Si–O bond cleavage in Si(OH)$_3$-OSiH$_3$ (a cluster model of SiO$_2$) by OH⁻ in aqueous solution, 1 further explicit water, etchant at 1 mol/L, associative path by LC-ωPBE-D3(BJ)/SMD//B3LYP-D4 (remark: this method missed its lab check; with so few waters the separated reactants lie too high, so the etchant seems too reactive) -> ΔG‡(25 °C, largest rise from reactants or any earlier minimum) 51.8 kJ/mol, base-10 logarithm of the per-bond Eyring rate in s⁻¹ at 25 °C and an etchant concentration of 1 mol L⁻¹ 3.7
VN in P-6m2, Ru migration by the vacancy mechanism, on V's site, paired with a vacancy of V by r²SCAN -> Bader charge on Ru at the saddle point 0.88 e, magnetic moment of Ru at the transition state 0.01 μ_B, V$_{rel}$ (saddle point) 4.9 Å3, shortest Ru–N separation in the transition-state geometry 2.03 Å
(001)-oriented polar orthorhombic Hf$_{0.5}$Zr$_{0.5}$O$_2$ (space group Pca2_1) between short-circuited (0001)-oriented hafnium electrodes, 8 cation layers, ordered alloy, hcp Hf strained to match the film, abrupt interfaces, single domain, polarization referenced to cubic fluorite by RPBE on r2SCAN+rVV10 geometries (remark: not checked against measurements; the electrode is strained by up to 5.1%) -> out-of-plane electric field E$_z$ inside the film (negative if antiparallel to P) 2.1 MV/cm
bare RuAl(110) surface, surface Ru atom (bonded to 6 Al and 4 Ru, and to I of the adsorbate; 0.1 Å above the adsorbate-free surface's top heavy atom; one of 6 alike) beside intact adsorbed HfI4, coverage 1.00 × 10¹⁴ cm⁻² by r2SCAN on r2SCAN+rVV10 geometries (remark: partly dissociated, with a bond stretched by over 18%) -> ground-state QTAIM charge of Ru -1.69 e, Bader charge of Ru with the core hole (hole charge included) -1.54 e, range of initial-state Ru 3d5/2 core-level shifts among like atoms (max − min) 0.07 eV
one Ta atom on free-standing monolayer 1H-WS2 with O in place of one S of the upper face, where it lands from above by r2SCAN+rVV10 (remark: this method missed its lab check) -> z − z$_{mid}$, with z$_{mid}$ the mid-plane of the sheet 2.18 Å
gaseous Li(OAc)⁻, doublet, anion of: (acetato)lithium by ωB97X-D3(BJ) (remark: more diffuse functions might bind the anion more) -> ZPE 1.403 eV, ω$_{min}$ (harmonic) 58 cm⁻¹, harmonic wavenumber of the highest-frequency mode 3169 cm⁻¹
a-In–Ga–Zn–O with cation ratio In:Ga:Zn = 1:2:1, In atom (bonded to 5 O at 2.07 to 2.24 Å), melt-quench model no. 2, without defects by r2SCAN with semicore states (remark: such values missed their lab check, which had only other elements; a learned potential made the glass) -> ¹¹⁵In quadrupolar coupling constant C_Q 326 MHz
a free-standing (001) film of 6 cation layers cut from monoclinic (P21/c) Hf0.5Zr0.5O2, Hf and Zr in alternate planes, at +3% biaxial strain, bare by r2SCAN on r2SCAN+rVV10 geometries (remark: not checked against measurements) -> specific surface energy (mean of both faces, relative to the equally strained crystal) 1.68 J m-2, total energy referenced to the zero-strain bulk monoclinic phase (space group P21/c) 563.8 meV per cation, parent-crystal energy at the film's strain, referenced to the bulk monoclinic P21/c phase at zero strain 70.8 meV per cation, magnitude of the vacuum-level offset between the two faces 0.02 eV
the gas-phase oxidative addition Ru(C6H6) + SiH2Cl2 → RuH(SiHCl2)(C6H6) by ωB97X-D3(BJ) -> charge on the ruthenium centre in the product by Hirshfeld partitioning 0.17 e
first transition state in the aqueous cleavage of the Si-O bond of SiH(OH)2-OSiH3 (a cluster model of hydrogen silsesquioxane) by HF with H3O⁺, 3 further explicit waters, etchant at 1 mol/L, its parts already together, associative path; at this point: Si-F forms and H transfer by B3LYP-D4/C-PCM -> interatomic distance r(Si-O) for the bond to the departing group 1.674 Å, imaginary frequency magnitude 160 cm⁻¹, incipient Si–F bond length 2.191 Å, angle between the incoming and leaving groups at the reaction center 179 degrees
the gas-phase dissociation SnO(OH)2 → Sn(OH)2 + O by PBE0-D3(BJ)//ωB97X-D3(BJ) (remark: not checked against measurements) -> bond dissociation energy at 0 K 2.31 eV
amorphous InGaZnO4 of low density (5.53 g/cm³), Ga atom (bonded to 4 O; 3.57 Å from the defect) at an O vacancy holding two H (charge +2; as one H on metal and a hydroxyl; the missing O was bonded to 2 In and 2 Zn; nearest metals In at 1.9 Å, In at 2.1 Å, Zn at 2.4 Å, Zn at 3.1 Å and Ga at 3.6 Å) by HSE06 on r2SCAN geometries (remark: such values missed their lab check; a learned potential made the glass) -> ⁷¹Ga quadrupole coupling constant (C_Q) 14.2 MHz